| crystal | space group | system | theory | remark | result |
|---|---|---|---|---|---|
| amorphous SiO₂ (4.1 OH/nm²) | - | etch step (*O)3Si(OH) + H2O(g) → (*O)2Si(OH)2 + *OH (H2O breaking the Si-O back bond), at a site where one Si atom starts bonded to O at 1.60, O at 1.63, O at 1.64, O at 1.64 Å, 1.45 nm² cell | HSE06-D3(BJ)//r2SCAN+rVV10 | r2SCAN+rVV10 missed its lab check on barriers; a higher saddle may lie on the way; one patch of a glass that a learned potential made; one site of one small amorphous model; the surface is metastable, as it has a lower form | activation barrier (from the adsorbed state) 1.66 eV; transition-state energy (relative to the separated reactants) 1.06 eV; reverse barrier 1.91 eV |
| clean amorphous HfO₂ surface | - | etch step *OH + *OH → *O + H2O(g) (H2O forming from OH and a neighbouring OH; once the site has reacted with 2 HBr), 1.19 nm² cell | RPBE//r2SCAN+rVV10 | not checked against measurements; one patch of a glass that a learned potential made; the initial surface may have a lower form | activation barrier 1.27 eV; reverse barrier (from the adsorbed products) 0.85 eV; overall barrier (largest rise from any state to a later one, desorption included) 1.27 eV |
| an isolated pair of neutral Ti and Ta atoms | - | lowest electronic state found, relative to the separate atoms | scalar-relativistic LDA | not checked against measurements; lacks spin-orbit coupling, which matters here | interaction energy (1.6 Å apart) -0.614 eV; interaction energy (1.8 Å apart) -4.381 eV; interaction energy (2 Å apart) -5.018 eV |
| the reaction CH3NH* → CH3* + NH* on Si-terminated Mo3Si(110) | - | - | RPBE//rev-vdW-DF2 | not checked against measurements | reaction energy (each species adsorbed separately) -0.16 eV |
| single interstitial Mo atom in a-SiO₂ | - | mean over cells' lowest sites | r2SCAN+rVV10 on r2SCAN geometries | not checked against measurements; a learned potential made the glass | transition level above valence band (+3/+2) 0.13 eV; transition level above valence band (+2/+1) 2.30 eV; transition level above valence band (+1/0) 3.57 eV |
| B-Ta₂O₅ | - | Zr_Ta, in the growth that favours it most, with chemical potentials relative to the elements of -9.04 eV for Zr and -8.07 eV for Ta | r2SCAN with HSE06 band edges + a polaron self-interaction correction | not checked against measurements | formation energy with Fermi level at valence band top (charge 0) 2.25 eV |
| aqueous-phase hydrolysis of the Si-O linkage by water in the Si(OH)₂F-OSiH₃ cluster representing SiO₂ | - | 3 further explicit waters, in pure water, associative path | r2SCAN-D4/SMD//B3LYP-D4 | this method missed its lab check; in ωB97M-V/SMD it lies below a neighboring minimum, so is no barrier from that side | Gibbs energy of the second transition state relative to the separated reactants (H transfer, 25 °C) 34.0 kJ/mol |
| alpha-Al₂O₃ | R3̄c | diffusion of interstitial Ru, path: the lowest for long-range travel within one plane, charge +1 | DFT-PBEsol | a rival form or path lies close; the supercell may bias an open shell's anisotropy; not checked against measurements | slope of the migration barrier with tensile biaxial strain in the (001) plane -20 meV/%; slope of the migration barrier with tensile strain under uniaxial stress along [100] (minimum over orientations) -65 meV/%; slope of the migration barrier with tensile strain under uniaxial stress along [100] (maximum over orientations) 37 meV/% |
| AlN(0001) with 0.75 ML NH₂ + 0.25 ML NH₃ on the surface Al atoms | - | reaction N-H* + MoO2Br2 → N-MoOBr2(OH)*, 1.00 nm² cell | r2SCAN+rVV10 | this method missed its lab check on barriers; a lower path may exist; a proton moves first, over the path's highest saddle; includes a surface proton's move; other bonds change too; the polar slab has an unscreened field | activation barrier (from the adsorbed state) 0.17 eV |
| Rh(111) with adsorbed CH₃C(O)CHCHCHCH | - | - | rev-vdW-DF2 | this method missed its lab check | formation energy (against CH4(g), H2O(g) and H2(g)) 4.80 eV |
| the gas-phase dissociative ionization e⁻ + InMe(NMe2) → InMe⁺ + NMe2 + 2 e⁻ | - | - | B2GP-PLYP-D3(BJ)//ωB97X-D3(BJ) | not checked against measurements | thermochemical threshold energy at 0 K 8.39 eV |
| zincite (ZnO) | - | (V_O + V_O) complex, in its lowest form at each charge | DD-r2SCAN | the pair may not be bound; not checked against measurements | relaxation volume (charge 0) -15.6 Å³; slope of the formation energy with tensile biaxial strain in the (001) plane (charge 0) 178 meV/%; slope of the formation energy with tensile strain under uniaxial stress along [100] (charge 0, minimum over orientations) 47 meV/%; slope of the formation energy with tensile strain under uniaxial stress along [100] (charge 0, maximum over orientations) 50 meV/% |
| the gas-phase dissociative ionization e⁻ + PO(OMe)2 → PO(OMe)⁺ + OCH3 + 2 e⁻ | - | - | CCSD(T)//ωB97X-D3(BJ) | not checked against measurements | thermochemical threshold energy at 0 K 12.37 eV |
| reaction TaCp(NH)(CO)* → TaCp(CO)* + NH* on N-terminated ε-TaN(10-11) | - | - | r2SCAN+rVV10//rev-vdW-DF2 | the same calculation in rev-vdW-DF2 missed its lab check; the saddle has no imaginary mode on a rigid slab; the barrier may be too low, as DFT didn't follow the whole path | activation barrier from the adsorbed reactant 0.45 eV |
| W5Si3 | I4/mcm | off-center O on W's site, the 16k W site | RPBE | not checked against measurements | formation energy relative to that of O's most stable site (extreme W-rich limit, where a native defect costs no energy) 0.49 eV; formation energy relative to that of O's most stable site (extreme Si-rich limit, where a native defect costs no energy) 0.28 eV; formation energy relative to that of O's most stable site (chemical potentials midway between their two extremes) 0.28 eV |
| CoSi | P2₁3 | randomly distributed P_Si substitutional defects, 3.1 per 100 lattice sites, or 6% of the Si sites | LDA on PBEsol geometries | - | density of states at the Fermi level 0.17 states/(eV atom) |
| Pt(111) with adsorbed C₂H₅ | - | - | rev-vdW-DF2 | - | net Bader charge on the adsorbate 0.06 e; work function change on adsorption (one adsorbate per 1.29 nm²) -0.41 eV; highest harmonic wavenumber of the adsorbate 3003 cm-1 |
| sulfur–tellurium neutral-atom pair in isolation | - | lowest electronic state found, head-on collision, by centre-of-mass energy | scalar-relativistic PBE0 | not checked against measurements | distance of closest approach (at 1 eV) 1.769 Å; distance of closest approach (at 3 eV) 1.709 Å; distance of closest approach (at 10 eV) 1.575 Å; distance of closest approach (at 30 eV) 1.377 Å; distance of closest approach (at 100 eV) 1.091 Å; distance of closest approach (at 300 eV) 0.823 Å |
| anatase TiO2 with 2 Ga for Ti and 1 O vacancy in 8 formula units | - | lowest arrangement found, stress-free, space group C2/m, the ideal anatase cell's axes a ≤ b | PBEsol on r2SCAN+rVV10 geometries | not checked against measurements; the anatase cell is probably only metastable | mean Born effective charge of O along a -2.85 e; mean Born effective charge of O along b -2.50 e; mean Born effective charge of O along c -2.56 e |
| HCl + Si(OH)(SiH₃)₃ → SiCl(OH)(SiH₃)₂ + SiH₄ (in water) | - | undissociated molecules at 1 mol/L in pure water, no explicit solvent | r2SCAN-D4/SMD//B3LYP-D4 | checked against only a few measurements | Gibbs energy of reaction at 25 °C -97.9 kJ/mol |
| amorphous SiBCN network in which 8% of the atoms are hydrogen (simulation cell Si₂₈B₂₄N₅₄C₈H₁₀) | - | reaction Si-N + NH3 → Si-NH2 + H-N of one molecule with one Si-N bond, at one 1.74 Å bond picked as typical, with the attacked Si bonded to 4 N, and the leaving N to 1 B and 2 Si at angles of 116° and 121° to the bond | r2SCAN+rVV10 | the glass is a bond-switching model; other bonds change too; this glass's gap and easiest reactions may be those of defects; the attacked bond doesn't fully break | zero-point correction to the transition-state energy (relative to the free gas and the empty glass) 0.02 eV; zero-point correction to the reaction energy (from the free gas and the empty glass) 0.14 eV |
| gas-phase ligand exchange between YCl₃ and Si₂H₆ to form YHCl₂ and SiH₃SiH₂Cl | - | - | ωB97X-D3(BJ) | - | Y-Cl distance (reacting bond in the first reactant) 2.43 Å; Y-Cl Mayer bond order (reacting bond in the first reactant) 1.02; Hirshfeld charge on the Y in the first reactant 0.87 e; Si-H distance (reacting bond in the second reactant) 1.49 Å; Si-H Mayer bond order (reacting bond in the second reactant) 0.95; Hirshfeld charge on the Si at the reaction site in the second reactant 0.2 e |
| ZrO₂ (polar orthorhombic Pca2₁) doped with In on 12.5% of the cation sublattice and charge-balanced by vacancies on 3.12% of O sites | - | stress-free, one quasi-random Zr28In4O62 cell | DFT-r2SCAN | not checked against measurements | Hill bulk modulus 188 GPa; Hill shear modulus 86 GPa |
| the aqueous oxidation of the Ge-Si bond of Ge(SiH3)(OH)2-SiH3 (a cluster model of SiGe) by HO2⁻ | - | 6 further explicit waters, etchant at 1 mol/L, multistep oxidation | r2SCAN-D4/SMD//B3LYP-D4 | this method missed its lab check; ωB97M-V's barriers for Ge and SiGe are far above those from measured etch rates | Gibbs energy barrier at 25 °C (largest rise from the reactants or any minimum reached first) 15.5 kJ/mol; log10 of the Eyring rate per bond in s⁻¹ (25 °C, 1 mol/L of etchant) 10.1 |